Calculated properties

Q: What does r²SCAN+rVV10 give for the reaction O-H* + Hf(NMe2)4 → O-Hf(NMe2)3* + HNMe2 (Hf(NMe2)4 = tetrakis(dimethylamido)hafnium) at a full inhibitor layer of 3-hexyne (bound by hexyne + H* → C6H11*; 2.5 per nm²) on a-HfO2 with a surface OH coverage of 6.7 per nm² (surface cell area 1.19 nm²) (remark: a surface atom is drawn up, over an unknown barrier; an unconfirmed saddle; one patch of a glass that a learned potential made)?
A: The TS bond length of the reacting H–N pair is 1.52 Å, the TS bond length of the reacting Hf–O pair is 2.35 Å, the TS bond length of the reacting O–H pair is 1.07 Å and the TS bond length of the reacting Hf–N pair is 2.18 Å.

Q: What does r²SCAN+rVV10 give for the reaction O-H* + Mo(NtBu)2(NMe2)2 → O-Mo(NtBu)2(NMe2)* + HNMe2 (Mo(NtBu)2(NMe2)2 = bis(tert-butylimido)bis(dimethylamido)molybdenum) at a full inhibitor layer of (dimethylamino)trimethylsilane (bound by SiMe3(NMe2) + H* → SiC3H9* + C2H7N; 2.8 per nm²) on a-SiO2 with a surface OH coverage of 4.1 per nm² (surface cell area 1.45 nm²) (remark: one patch of a glass that a learned potential made; the slab has a lower form)?
A: The TS bond length of the reacting H–N pair is 1.02 Å, the TS bond length of the reacting Mo–O pair is 2.70 Å, the TS bond length of the reacting O–H pair is 2.03 Å and the TS bond length of the reacting Mo–N pair is 2.29 Å.

Q: What does r²SCAN+rVV10 give for the reaction N-H* + HfCp(NMe2)3 → N-Hf(C5H5)(NMe2)2* + HNMe2 (HfCp(NMe2)3 = (cyclopentadienyl)tris(dimethylamido)hafnium) at a full inhibitor layer of 2,2,6,6-tetramethyl-3,5-heptanedione (enol) (bound by Hthd + NH2* → C11H19O2* + NH3; 1.7 per nm²), less one molecule per cell, on a-Si3N4 slab terminated by NH2 (4.3 nm⁻²) and NH (4.3 nm⁻²) (surface cell area 1.16 nm²) (remark: one patch of a glass that a learned potential made; the reference layer relaxed to a lower form; the slab has a lower form)?
A: The d_short(H-N) of the reacting pairs at the TS is 1.29 Å, the longer reacting H–N bond distance at the saddle point is 1.30 Å, the d_short(Hf-N) of the reacting pairs at the TS is 2.21 Å and the longer reacting Hf–N bond distance at the saddle point is 2.57 Å.